First-principles data

hydroxylated monoclinic HfO2(-111), with 2.3 terminal OH and 2.3 bridging OH per nm², reaction O-H* + GaEt3 → O-GaEt2* + C2H6 (first ligand exchange), 1.31 nm² cell by transition-state theory on HSE06-D3(BJ)//r²SCAN+rVV10 (remark: r2SCAN+rVV10 missed its lab check on barriers; a higher saddle may lie on the way; other bonds change too) → log10[k(100 °C)/s⁻¹], starting from the adsorbed state 3.0, log10[k(200 °C)/s⁻¹], starting from the adsorbed state 5.0, log10[k(300 °C)/s⁻¹], starting from the adsorbed state 6.4, log10[k(400 °C)/s⁻¹], starting from the adsorbed state 7.3